[r²SCAN] amorphous InGaZnO4 (cooled at 270 K/ps), O atom (bonded to 1 In and 3 Zn; 2.89 Å from the defect) at an O vacancy (charge 0; the missing O was bonded to 1 In and 2 Zn; nearest metals Zn at 1.4 Å, In at 1.7 Å, Zn at 1.8 Å, In at 3.2 Å and Zn at 3.5 Å) (remark: not checked against measurements; a learned potential made the glass; the structure isn't a minimum in HSE06; with the core hole its sign may differ): O 1s binding energy shift in the initial-state approximation, relative to the O mean in the pristine film = -0.14 eV, O 1s binding energy shift in the initial-state approximation, relative to the same atom without the defect = 0.12 eV
[r²SCAN] amorphous In-Zn mixed oxide with a molar In-to-Zn ratio of 5:1, O atom (neighbours In at 2.05 Å (which has 5 O), In at 2.06 Å (5 O), In at 2.14 Å (5 O)), no defects, quench #2 (remark: not checked against measurements; a learned potential made the glass): O 1s binding energy shift in the initial-state approximation, relative to the O mean in the pristine film = -0.33 eV